DFT results

compound & symmetry & case & functional & remark & result \\
\hline
MnRu2Ga & R-3m & - & DFT-HSE06 & - & average DOS within approximately ±0.4 eV of the Fermi level 0.492 states/eV per atom; highest spin magnetic moment among all atomic sites 3.699 μ_B \\
Cu3Ta13 & Amm2 & - & TM & - & average DOS within approximately ±0.4 eV of the Fermi level 0.909 states/eV per atom \\
Ti5Co6Cu & Immm & +3% strain applied along the [001] axis & DFT-r2SCAN & - & average DOS within approximately ±0.4 eV of the Fermi level 0.912 states/eV per atom; strain energy 3.797 meV/atom; uniaxial stress (tension positive) 2.794 GPa \\
LaPdMnGe2 & I-4m2 & up-up-down magnetic order & AM05 & - & average DOS within approximately ±0.4 eV of the Fermi level 0.565 states/eV per atom; spin polarisation near the Fermi level -1.65 %; highest spin magnetic moment among all atomic sites 3.429 μ_B \\
Ti8PdAuZn2 & I4/mmm & - & r²SCAN+rVV10 & - & average DOS within approximately ±0.4 eV of the Fermi level 0.647 states/eV per atom \\
ordered Cu2Al0.5Ga0.5 & Pmmm & - & DFT-PBEsol & - & average DOS within approximately ±0.4 eV of the Fermi level 0.242 states/eV per atom; highest Gamma-point phonon wavenumber of the calculated cell 310.2 cm^-1 \\
Nb3SnS5Se3 & P3m1 & - & DFT-r2SCAN & - & average DOS within approximately ±0.4 eV of the Fermi level 0.487 states/eV per atom \\
ZrNbV4 & Cm & - & r²SCAN+SOC & - & average DOS within approximately ±0.4 eV of the Fermi level 1.521 states/eV per atom \\
Ga3NAs2 & P3m1 & in the Ga3NP2 lattice & DFT-r2SCAN & - & average DOS within approximately ±0.4 eV of the Fermi level 0.064 states/eV per atom \\
NbW4CrN6 & P-6m2 & FM state & DFT (LDA) & - & average DOS within approximately ±0.4 eV of the Fermi level 0.566 states/eV per atom; spin polarisation near the Fermi level 17.89 %; highest spin magnetic moment among all atomic sites 1.530 μ_B \\
Ni2Cu4In7Sn & Pm & - & mBEEF & - & average DOS within approximately ±0.4 eV of the Fermi level 0.417 states/eV per atom \\
TiNbPt14 & P-1 & - & DFT-PBEsol & - & average DOS within approximately ±0.4 eV of the Fermi level 0.887 states/eV per atom \\
FeIn2SnO6 & R-3 & spins ferromagnetic & DFT-PBEsol & - & average DOS within approximately ±0.4 eV of the Fermi level 0.382 states/eV per atom; spin polarisation near the Fermi level -91.76 %; highest spin magnetic moment among all atomic sites 3.590 μ_B \\
Cu4Si2SeSTe4 & Cm & - & DFT (LDA) & - & average DOS within approximately ±0.4 eV of the Fermi level 0.278 states/eV per atom \\
WCu3 & Immm & - & DFT-r2SCAN & - & average DOS within approximately ±0.4 eV of the Fermi level 0.564 states/eV per atom; Voigt–Reuss–Hill shear modulus 45.40 GPa; VRH Young's modulus 127.2 GPa; Poisson's ratio νH in the Hill approximation 0.401; longitudinal acoustic velocity (polycrystalline average) 4.707 km/s; polycrystalline shear wave velocity 1.915 km/s \\
VAg8 & I4/mmm & spins alternating (101) planes & DFT-PBEsol & - & average DOS within approximately ±0.4 eV of the Fermi level 0.580 states/eV per atom; highest spin magnetic moment among all atomic sites 2.543 μ_B; energy relative to the ferromagnetically initialized configuration -50.04 meV per V atom \\
MnPb4 & Fmmm & -2% biaxial strain in the (001) plane & DFT-r2SCAN & not the ground state; doubtful: the average over energy may be far from the value at the Fermi level itself, and can even change the other way & average DOS within approximately ±0.4 eV of the Fermi level 0.572 states/eV per atom \\
Nb6Mn7 & R-3m & - & DFT-PBEsol & - & average DOS within approximately ±0.4 eV of the Fermi level 1.339 states/eV per atom \\
Hf3Zr2TiAu6 & Cmm2 & - & DFT-r2SCAN & - & average DOS within approximately ±0.4 eV of the Fermi level 0.487 states/eV per atom \\
VSn4 & I-42m & - & rMS-RPBEl & - & average DOS within approximately ±0.4 eV of the Fermi level 0.456 states/eV per atom \\
Ta6CrMo5 & Immm & - & DFT-PBEsol & - & average DOS within approximately ±0.4 eV of the Fermi level 0.792 states/eV per atom; Voigt–Reuss–Hill shear modulus 84.35 GPa; VRH Young's modulus 226.9 GPa; Poisson's ratio νH in the Hill approximation 0.345; longitudinal acoustic velocity (polycrystalline average) 5.051 km/s; polycrystalline shear wave velocity 2.457 km/s \\
Sc3RhCo2 & I4/mmm & pressurized to 1.5 GPa & BEEF-vdW & - & average DOS within approximately ±0.4 eV of the Fermi level 0.485 states/eV per atom; spin polarisation near the Fermi level 11.19 %; highest spin magnetic moment among all atomic sites 0.608 μ_B \\
Ta4CrW3N4 & I4mm & +3% biaxial strain in the (001) plane, other dimensions held & v2-sregTM & - & average DOS within approximately ±0.4 eV of the Fermi level 0.331 states/eV per atom \\
Sr2HfSbO6 & P21/c & - & MS1 & - & average DOS within approximately ±0.4 eV of the Fermi level 0.192 states/eV per atom \\
YGa3 & Pm-3m & - & DFT (LDA) & - & average DOS within approximately ±0.4 eV of the Fermi level 0.383 states/eV per atom \\
Si7C5Ge2 & R3m & at 2 GPa & DFT (LDA) & - & average DOS within approximately ±0.4 eV of the Fermi level 0.185 states/eV per atom \\
Ca3Cu2O4Cl2 & I4/mmm & - & rev-vdW-DF2 & - & average DOS within approximately ±0.4 eV of the Fermi level 0.144 states/eV per atom \\
Ti5Ir7 & P-3m1 & on the lattice of Ti5Co7 & r²SCAN-L & - & average DOS within approximately ±0.4 eV of the Fermi level 0.871 states/eV per atom \\
UWB4 & Cmmm & - & AM05+SOC & doubtful: the average over energy may be far from the value at the Fermi level itself, and can even change the other way & average DOS within approximately ±0.4 eV of the Fermi level 0.794 states/eV per atom \\
LaFe4Al8 & I4/mmm & biaxially strained by -0.75% in the (001) plane & TM & - & average DOS within approximately ±0.4 eV of the Fermi level 0.567 states/eV per atom; spin polarisation near the Fermi level -35.67 %; highest spin magnetic moment among all atomic sites 1.565 μ_B \\
Co2Al5 & R-3m & alternating spin-up and spin-down (11-20) planes & DFT-PBEsol & - & average DOS within approximately ±0.4 eV of the Fermi level 0.685 states/eV per atom; highest spin magnetic moment among all atomic sites 0.000 μ_B; total energy with respect to the ferromagnetically initialised solution 17.02 meV per Co atom \\
Ag2InNiF8 & P2/m & - & rev-vdW-DF2 & - & average DOS within approximately ±0.4 eV of the Fermi level 0.511 states/eV per atom; spin polarisation near the Fermi level 8.62 %; highest spin magnetic moment among all atomic sites 1.137 μ_B \\